First-principles data

formula, symmetry, functional, remark, magnetic moment [μB/atom]
Ba₂Ge, "Pnma, no. 62", DFT (r2SCAN), -, 0.00
TbScGeSiH₂, "Amm2, no. 38", DFT (r2SCAN), 4f moments left out, 0.00
IrPd₂Ag, "R3̄m, no. 166", DFT (r2SCAN), -, 0.00
Rb₃O, "P6₃/mcm, no. 193", optB86b-vdW, -, 0.00
Ni2O3, Fddd, r²SCAN+U, -, 0.00
AgBi8Cu7O8S8, P-4m2, r²SCAN+rVV10, -, 0.00
Cd2Ga4GeAs4Se4, I-4m2, r²SCAN+rVV10, -, 0.00
Cs₂(NO₃)(N₃), "P4̄2₁m, no. 113", r²SCAN+rVV10, -, 0.00
SeCl₂, "P2₁2₁2₁, no. 19", r²SCAN+D4, -, 0.00
Sc₃MgZr₄CrTc₁₅, "P3m1, no. 156", DFT (r2SCAN), -, 0.07
AlTeBr, "Pnnm, no. 58", r²SCAN+rVV10, -, 0.00
Cu₃Ge, "I4/mmm, no. 139", DFT (PBEsol), -, 0.00
TaO₂, "C2/m, no. 12", r²SCAN+rVV10, -, 0.00
TaW3Cu, P4/nmm, revTPSS, -, 0.00
PtAsP, "P2₁3, no. 198", r²SCAN+rVV10, -, 0.00
CuZr₂N₃, "R3̄m, no. 166", DFT (r2SCAN), -, 0.00
Cs₄HgCdSn₂, "Pmma, no. 51", r²SCAN+rVV10, -, 0.00
GdAu₃O₆, "P3̄, no. 147", hybrid DFT (HSE06), the magnetic order is undecided, 0.70
Ni₃Ga₂Si, "P6/mmm, no. 191", DFT (r2SCAN), -, 0.00
half-Heusler TiPtSn, F-43m, DFT (r2SCAN), -, 0.00
Ca3Hf2Ge2Mo3O20, C2/c, hybrid DFT (HSE06), -, 0.00
pyrite-type PtN₂, -, DFT (r2SCAN), -, 0.00
Lu₂Ge₂O₇, "C2/m, no. 12", DFT (r2SCAN), -, 0.00
CuAlSi₂As₄, "I4̄2m, no. 121", DFT (r2SCAN), -, 0.00